DFT results

- uncovered monoclinic HfO2 (001), etch step *HfF2 + HF(g) → *HfF2-F + H (on 1 O), where F is shared with Hf (HF splitting its H-F bond; once the site has reacted with 2 HF), cell area 1.06 nm²: r²SCAN+rVV10 (remark: not checked against measurements; the surface is metastable, as it has a lower form) binding energy of the reactant on the surface before reaction (negative if bound) -0.64 eV
- bare β-Si3N4(10-10), etch step HBr(g) → Br (on 1 Si) + H (on 1 N) (HBr splitting its H-Br bond, starting over Si and N), 1.32 nm² cell: RPBE//r²SCAN+rVV10 (remark: not checked against measurements) initial-state adsorption energy Ead (negative for binding) -0.31 eV, energy change on forming the product from the separated reactants -1.70 eV
- bare silicon (100) surface with p(2×2) buckled dimers, reaction ZrCp(NMe2)3 → Zr(C5H5)(NMe2)2* + NMe2* (dissociative adsorption), simulation cell of area 1.18 nm²: RPBE//r²SCAN+rVV10 (remark: not checked against measurements) reactant Ead (negative for exothermic adsorption) -0.77 eV, E(product) − E(separated reactants) -0.92 eV, reaction energy from separated reactants to product at the most stable site found -1.98 eV
- α-cristobalite SiO2(101) with 4.9 single silanols per nm², reaction O-H* + Al2Me6 → O-Al2Me5* + CH4 (first ligand exchange), 1.63 nm² cell: rev-vdW-DF2//r²SCAN+rVV10 (remark: not checked against measurements) reactant Ead (negative for exothermic adsorption) -0.58 eV, E(separated products) − E(separated reactants) -2.33 eV, ΔE from infinitely separated reactants to infinitely separated products for the best of the sites tested -2.53 eV, E(adsorbed products before desorption) − E(separated reactants) -2.47 eV, desorption energy of the gas-phase product 0.14 eV
- adsorbate-free Ge(001)-(2×1), reaction B2H6(g) → BH3* + BH3* (dissociative adsorption; the two halves go to neighbouring atoms of two dimers in one row) at whichever two nearby dimer atoms give the lowest path (bare Ge and bare Ge), surface supercell of 2.56 nm²: RPBE//r²SCAN+rVV10 (remark: not checked against measurements) pre-reaction adsorption energy, negative when bound 0.15 eV, E(product) − E(separated reactants) 0.64 eV, ΔE_rxn from the separated reactants to the product, at the most favourable site found 0.25 eV